Simulation summary

Calculations on MgYIr4 in F-43m with PBEsol (remark: without LO-TO splitting) yield a highest-frequency Γ mode without LO–TO splitting of 250 cm-1.
With SevenNet-0 (machine-learned potential), we obtain for SrSc2ZrO6 in P4/mmm, no. 123 (remark: without LO-TO splitting) a highest-frequency Γ mode without LO–TO splitting of 795 cm-1.
Calculations on C6H11F6N2P in P21/c, no. 14 with r2SCAN+D3(BJ) (remark: without LO-TO splitting) yield a highest-frequency Γ mode without LO–TO splitting of 3309 cm-1.
Calculations on ZnHg6Te7 in R3m, no. 160 with PET-OMAD-S (machine-learned potential) (remark: without LO-TO splitting) yield a highest-frequency Γ mode without LO–TO splitting of 179 cm-1.
With PET-OMat-S (machine-learned potential), we obtain for Pd2Cu2Sn in C2/m, no. 12 (remark: without LO-TO splitting) a highest-frequency Γ mode without LO–TO splitting of 191 cm-1.
With r2SCAN, we obtain for SrMgAl3 in I-4m2, no. 119 (remark: without LO-TO splitting) a highest-frequency Γ mode without LO–TO splitting of 349 cm-1.
With MACE-MPA-0 (machine-learned potential), we obtain for BaSr2Zn3O6 in C2, no. 5 (remark: without LO-TO splitting) a highest-frequency Γ mode without LO–TO splitting of 560 cm-1.
Calculations on CoPt4Ni2Cu in P4mm, no. 99 with r2SCAN (remark: without LO-TO splitting) yield a highest-frequency Γ mode without LO–TO splitting of 249 cm-1.